According to r2SCAN, Ta substituting for Cr in L12 CrPt3 [Pm-3m] (1 in 8) has an electronic DOS in a window of about ±0.4 eV centered on the Fermi energy of 0.986 states/eV per atom, a near-E$_F$ spin polarization of 47.62 % and a largest local spin magnetic moment μ$_{spin}$ of 3.291 Bohr magnetons.

At the PBEsol level, Po$_2$SO$_3$ [No. 224] shows a formation enthalpy of -0.41 eV per atom.

At the PBEsol level, the (101) surface of Cr$_2$La$_3$N$_6$ [No. 139] (d$_{slab}$ = 3.7 Å) shows a work function φ of 3.07 eV.

According to LAK, v$_\text{Ga}^{0}$ (site 4 of 4) in Al$_3$Ga$_4$AsSb$_6$ [No. 1] (42-atom simulation cell, with respect to the elemental phases) (remark: doubtful: it includes the strain energy of another functional's geometry) has a formation energy E$_f$ of 2.33 eV.

According to HISS, WTi$_4$Hf [No. 65] has an electronic DOS in a window of about ±0.4 eV centered on the Fermi energy of 0.733 states/eV per atom and a Ti$_5$W–Hf$_5$W mixing energy (Cmmm endmembers as reference) of 15.91 meV atom⁻¹.

According to r2SCAN, N$_\text{O}$ in tetragonal yttrium oxychloride [No. 129] (on 1 of 8 sublattice sites) has a ΔE$_{sub}$ of 5.92 eV.

At the r2SCAN level, the (100) surface of InPt$_2$Sr$_2$ [No. 15] (d$_{slab}$ = 5.0 Å) shows a mean nearest-neighbor separation of 2.778 Å, a separation of the film's two opposite outermost atomic planes of 3.202 Å and a minimum interatomic distance of 2.676 Å.

At the PBEsol level, SnCuBa [No. 12] shows a volume of 28.3 Å^3/atom.